We ran r²SCAN on the self-trapped-hole peroxide state (q = +2) in a-In-Ga-Zn-O with In:Ga:Zn = 3:1:1 (charge +2, as a peroxide ion, with O bonded to In at 2.21 Å, Zn at 2.27 Å, and O bonded to In at 2.23 Å, In at 2.28 Å) (remark: a learned potential made the glass; the holes would rather be in the valence band) and found that its r(O–O) is 1.503 Å, its largest harmonic vibrational wavenumber with only the defect atoms free to move is 829 cm-1 and its ⟨q_Bader⟩ of those O atoms is -0.72 e.
We ran r²SCAN on interstitial O in amorphous In-Ga-Zn oxide (In:Ga:Zn = 10:1:1) (charge 0, as a peroxide ion, with O bonded to In at 2.18 Å, In at 2.26 Å, and O bonded to In at 2.16 Å, In at 2.22 Å) (remark: a learned potential made the glass) and found that its r(O–O) is 1.489 Å, its largest harmonic vibrational wavenumber with only the defect atoms free to move is 867 cm-1 and its ⟨q_Bader⟩ of those O atoms is -0.73 e.
When an interstitial O2 molecule in amorphous In-Ga-Zn oxide (In:Ga:Zn = 1:1:4) (charge -2, as a peroxide ion, with O bonded to Zn at 2.01 Å, Zn at 2.02 Å, and O bonded to Zn at 2.06 Å, In at 2.19 Å) is calculated with r²SCAN (remark: a learned potential made the glass), the r(O–O) is 1.482 Å, the largest harmonic vibrational wavenumber with only the defect atoms free to move is 882 cm-1 and the ⟨q_Bader⟩ of those O atoms is -0.70 e.
When interstitial O in amorphous In-Ga-Zn-O with an In:Ga:Zn atomic ratio of 2:1:2 (charge 0, as a peroxide ion, with O bonded to Ga at 2.05 Å, In at 2.24 Å, and O bonded to Ga at 1.91 Å, In at 2.21 Å) is calculated with r²SCAN (remark: a learned potential made the glass), the r(O–O) is 1.490 Å, the largest harmonic vibrational wavenumber with only the defect atoms free to move is 858 cm-1 and the ⟨q_Bader⟩ of those O atoms is -0.71 e.
We ran r²SCAN on O at an interstitial site in amorphous In-Zn oxide (In:Zn = 1:5 at. ratio) (charge 0, as a peroxide ion, with O bonded to Zn at 1.99 Å, Zn at 2.01 Å, Zn at 2.30 Å, and O bonded to Zn at 1.96 Å, Zn at 2.05 Å) (remark: a learned potential made the glass) and found that its r(O–O) is 1.479 Å, its largest harmonic vibrational wavenumber with only the defect atoms free to move is 875 cm-1 and its ⟨q_Bader⟩ of those O atoms is -0.71 e.
When interstitial O2 in amorphous Ga-Zn-O (Ga:Zn = 1:1) (charge -1, as a superoxide ion, with O bonded to Zn at 2.14 Å, Ga at 2.17 Å, and O bonded to Zn at 2.04 Å) is calculated with r²SCAN (remark: a learned potential made the glass), the r(O–O) is 1.310 Å, the largest harmonic vibrational wavenumber with only the defect atoms free to move is 1226 cm-1 and the ⟨q_Bader⟩ of those O atoms is -0.40 e.
We ran r²SCAN on oxygen interstitial in low-density a-InGaZnO4 with a density of 5.53 g cm⁻³ (charge 0, as a peroxide ion, with O bonded to Ga at 1.87 Å, Zn at 1.95 Å, and O bonded to Zn at 1.96 Å, Zn at 2.19 Å) (remark: a learned potential made the glass) and found that its r(O–O) is 1.481 Å, its largest harmonic vibrational wavenumber with only the defect atoms free to move is 874 cm-1 and its ⟨q_Bader⟩ of those O atoms is -0.71 e.
When an interstitial O2 molecule in 1:4:1 amorphous In-Ga-Zn oxide (ratio In:Ga:Zn) (0 charge state, spin-triplet O2 molecule, neither O coordinated to a metal) is calculated with r²SCAN (remark: a learned potential made the glass), the r(O–O) is 1.209 Å, the largest harmonic vibrational wavenumber with only the defect atoms free to move is 1560 cm-1 and the ⟨q_Bader⟩ of those O atoms is -0.05 e.
When the self-trapped-hole peroxide state (q = +2) in a-In-Ga-Zn-O with In:Ga:Zn = 4:1:1 (charge +2, as a peroxide ion, with O bonded to In at 2.23 Å, In at 2.35 Å, In at 2.40 Å, and O bonded to Zn at 2.01 Å, In at 2.41 Å) is calculated with r²SCAN (remark: a learned potential made the glass), the r(O–O) is 1.494 Å, the largest harmonic vibrational wavenumber with only the defect atoms free to move is 826 cm-1 and the ⟨q_Bader⟩ of those O atoms is -0.71 e.
We ran r²SCAN on O at an interstitial site in amorphous In-Zn oxide (In:Zn = 2:1 at. ratio) (charge 0, as a peroxide ion, with O bonded to In at 2.20 Å, In at 2.26 Å, and O bonded to In at 2.18 Å, In at 2.26 Å, In at 2.31 Å) (remark: a learned potential made the glass) and found that its r(O–O) is 1.464 Å, its largest harmonic vibrational wavenumber with only the defect atoms free to move is 928 cm-1 and its ⟨q_Bader⟩ of those O atoms is -0.71 e.
We ran r²SCAN on O at an interstitial site in amorphous In-Ga oxide (In:Ga = 1:2 at. ratio) (charge 0, as a peroxide ion, with O bonded to Ga at 2.01 Å, Ga at 2.10 Å, In at 2.45 Å, and O bonded to Ga at 1.94 Å, In at 2.33 Å) (remark: a learned potential made the glass) and found that its r(O–O) is 1.467 Å, its largest harmonic vibrational wavenumber with only the defect atoms free to move is 936 cm-1 and its ⟨q_Bader⟩ of those O atoms is -0.72 e.
When an interstitial O2 molecule in 2:1:3 amorphous In-Ga-Zn oxide (ratio In:Ga:Zn) (charge -2, as a peroxide ion, with O bonded to Ga at 2.06 Å, In at 2.21 Å, In at 2.23 Å, and O bonded to Zn at 2.04 Å, In at 2.22 Å, Zn at 2.44 Å) is calculated with r²SCAN (remark: a learned potential made the glass), the r(O–O) is 1.465 Å, the largest harmonic vibrational wavenumber with only the defect atoms free to move is 892 cm-1 and the ⟨q_Bader⟩ of those O atoms is -0.72 e.